{"formula": "dissociation of adsorbed C2H2 into 2 adsorbed CH on Rh(111) at a Si precoverage of 15.9 nm⁻²", "case": "1.01 nm² cell", "xc": "optB88-vdW//rev-vdW-DF2", "remark": "the same calculation in rev-vdW-DF2 missed its lab check on clean surfaces' barriers; the clean surface's value is doubtful", "ΔΔE_TS (covered − clean, each vs. gas phase) [eV]": 1.05}
{"formula": "reaction Ru(EtCp)(dmpd)* → Ru(EtCp)* + dmpd* on Ru(0001) precovered with 10.1 H per nm²", "case": "1.59 nm² cell, dmpd: 2,4-dimethylpentadienyl", "xc": "optB88-vdW//rev-vdW-DF2", "remark": "the same calculation in rev-vdW-DF2 missed its lab check on clean surfaces' barriers; the search may have missed a lower arrangement of the layer; only an estimate, as no saddle converged; the clean surface's value is doubtful; further bonds break past the saddle", "ΔΔE_TS (covered − clean, each vs. gas phase) [eV]": 0.05}